Computed values

Calculations on ZnNi2O4 [Fd-3m] with r²SCAN (remark: doubtful: it includes the strain energy of another functional's geometry) yield an energy per atom referenced to the I41/a structure of 0.570 meV per atom.